* Y₃Pt₂PdIn₂Sn (010) surface (space group Amm2, #38), 13.3 Å thick: DFT-r2SCAN surface energy γ 1.5 J m⁻²